* NiHg₄ in Im3̄m, No. 229, r²SCAN geometry: LAK ballistic conductance per area (across the (001) plane) 0.276 ×10¹⁵ S/m², ballistic conductance per area (across the (110) plane) 0.294 ×10¹⁵ S/m², ballistic conductance per area (across the (111) plane) 0.312 ×10¹⁵ S/m²